First-principles data

| Compound | Symmetry | System | Functional | Remark | Result |
|---|---|---|---|---|---|
| Rh₄InSe₈ | F4̄3m, cubic | (001)-oriented surface, film 15.8 angstroms in thickness | LDA | - | vacuum work function 5.5 eV |
| 4H-elemental silver | - | substitutional Ca atom (site 2 of 2), substituted fraction x = 1/36 | HSE06 | doubtful | average DOS within approximately ±0.4 eV of the Fermi level 0.224 states/eV per atom |
| antifluorite Li2S | Fm-3m | (110) surface, 8.0 Å film | PBEsol | - | E_vac − E_CBM 1.8 eV |
| Zr3Ti3GeSi2 | P31m | Hf substituting for Ti, 1 in 9 | optPBE-vdW | - | average DOS within approximately ±0.4 eV of the Fermi level 0.805 states/eV per atom |